formula & space group & system & functional & remark & highest stable charge [e] \\
\hline
wurtzite BeO & P63mc & interstitial Ag & DD-RSH-CAM & a lower state may be missing; the carriers may be the host's own; a charge may not be stable; a further charge may be stable; this method missed its lab check & 3 \\
ordered Mg0.75Cd0.25Te & P-43m, no. 215 & Pb on the Cd site (Pb_Cd), ordered alloy & r²SCAN+rVV10 with HSE06 band edges & a charge may not be stable & 2 \\